formula, space group, functional, bulk modulus B [GPa]
In₆AsN₅, P31m, DFT-PBEsol, 115